First-principles data

r2SCAN+U+rVV10 run on triclinic Mn7Br13 (manganese bromide) in P1 finished: density = 4.37 g/cm³, energy above competing phases = 110 meV/atom
r2SCAN+U run on Cr3TiO6 in P1 finished: largest atomic moment = 2.41 μB, magnetisation = 0.23 T, lead of parallel spins over the best other order = -33 meV per magnetic atom
DFT (r2SCAN) run on orthorhombic SnZnCu2Se2S2 in Fmm2 finished: formation energy = -0.52 eV per atom
DFT (r2SCAN) run on V3Re3BeSi2 in P-62m finished: density = 11.22 g/cm³, cohesive energy = 6.00 eV/atom, states at Fermi level = 0.30 per eV per atom